Q: What does PBE0 give for RbLuZnF₆ (space group Imma)?
A: The calculated energy gap is 7.4 eV.